Simulation summary

Formula; Symmetry; System; Functional; Remark; Result
Pt2NiCu5; Pbam; neutral antisite Cu on the Pt sublattice (Cu(Pt)), 32-atom cell; r2SCAN; -; density of states N(E) averaged over approximately EF ± 0.4 eV 0.655 states/eV per atom
LaRhIn; P31m; neutral antisite Rh on the In sublattice (Rh(In)), 27-atom cell, from the pure elements; PBEsol; -; E_form 1.03 eV
InAlBSb3(010) surface; Imm2; 8.3 Å film; r²SCAN+D3(BJ); -; computed electronic band gap 0.00 eV
TlGeVCl6; P312; -; PBEsol; -; "VRH shear modulus G 7.62 GPa; Hill-averaged Young's modulus 20.34 GPa; single-crystal elastic constant C11 41.07 GPa; single-crystal elastic constant C12 24.92 GPa"
Ca2LaYGa4Si2Ge2; C2/m; -; HSE06; -; E_form -0.60 eV/atom
Cd2Hg8S5Se5; Cm; -; r²SCAN+D4; doubtful: it includes the strain energy of another functional's geometry; E_form -0.35 eV/atom
Pb4SSe3; Cmmm; I at the Se position (I(Se)) (site 1 of 2), 1 in 12; optB88-vdW; doubtful: it includes the strain energy of another functional's geometry; ΔE_sub 0.33 eV
Al5AsSb4; Imm2; -; r²SCAN+rVV10; doubtful: it includes the strain energy of another functional's geometry; E_form -0.30 eV/atom
TiPd4Ni3Ge4(001) surface; P-42m; 12.8 Å film; HSE06; -; "density of states N(E) averaged over approximately EF ± 0.2 eV 0.364 states/eV per atom; spin polarization around the Fermi energy -4.96 %; highest spin magnetic moment among all atomic sites 0.846 Bohr magnetons"
FeAl6Ge2(10-10) surface; P-62m; 5.8 Å film; r²SCAN+rVV10; -; surface energy γ 0.94 J m⁻²
Y3Sb2S; P-3m1; (10-10) surface, 3.6 Å film; HSE03; -; vacuum work function 4.18 eV
FeGa5; I4/mcm; Pt at the Fe position (Pt(Fe)), 1 in 8; PBEsol; -; ΔE_sub -1.27 eV
Ni6Zn2N(111) surface; Fm-3m; 16.6 Å film; BEEF-vdW; -; density of states N(E) averaged over approximately EF ± 0.2 eV 0.534 states/eV per atom
La5Sn2Ge(010) surface; Pbam; 12.7 Å film; PBEsol; -; density of states N(E) averaged over approximately EF ± 0.2 eV 0.877 states/eV per atom
Y3ScAg2(110) surface; P4/mmm; 10.1 Å film; HSE06; -; computed electronic band gap 0.00 eV
TaPt; Pmma; (100) surface, 16.1 Å film; PBEsol; -; vacuum work function 4.94 eV
BaAu2GaGe; Cmme; -; WC; -; density of states N(E) averaged over approximately EF ± 0.4 eV 0.490 states/eV per atom
TiPt6Ga; P4/mmm; -; AM05; -; computed electronic band gap 0.00 eV
Zr4Au2ZnHg; Cmmm; -; r2SCAN; -; computed electronic band gap 0.00 eV
Ni8Al(001) surface; I4/mmm; 7.0 Å film; HISS; doubtful: it includes the strain energy of another functional's geometry; surface energy γ 1.24 J m⁻²
ZrSi2O6; C2/c; As at the O position (As(O)) (site 3 of 3), 1 in 24; HSE06; -; ΔE_sub 7.00 eV
TaNi3; Pm-3n; -; HSE06; -; density of states N(E) averaged over approximately EF ± 0.4 eV 0.523 states/eV per atom
Mn2Fe2Ni; Cm; -; optPBE-vdW; -; computed electronic band gap 0.00 eV
Ca5Pd4Ag(101) surface; P4/mmm; 13.7 Å film; optB88-vdW; doubtful: it includes the strain energy of another functional's geometry; surface energy γ 1.29 J m⁻²
Fe3Pt4Ni2(100) surface; C2/m; 3.9 Å film; PBEsol; -; net magnetization 1.40 μB per atom
C40 CrSi2; P6_222; Mo at the Cr position (Mo(Cr)), 1 in 9; BLYP; doubtful: it includes the strain energy of another functional's geometry; ΔE_sub -0.22 eV
InNiO3; Pnma; (001) surface, 5.1 Å film; LDA; doubtful: it includes the strain energy of another functional's geometry; surface energy γ 1.62 J m⁻²
Rb2LiAlF6; P-3m1; -; sX-LDA; -; computed electronic band gap 9.20 eV
PuOsB4; Cmmm; -; PBEsol; not the ground state; volume per atom 10.0 Å3/atom
U3FePt2Ga3; P-6; -; PBEsol; doubtful; "density of states N(E) averaged over approximately EF ± 0.4 eV 1.572 states/eV per atom; spin polarization around the Fermi energy 54.90 %; highest spin magnetic moment among all atomic sites 1.392 Bohr magnetons; E_mix (ref. UPtGa and UFeGa, both P-62m) -22.49 meV/atom"
AgBrCl; P21/m; sheet, 1 layer; r²SCAN+D3(BJ); -; vacuum work function 6.75 eV
LiAgMoO4(100) surface; I-4; 12.6 Å film; PBEsol; -; E_vac − E_VBM 6.86 eV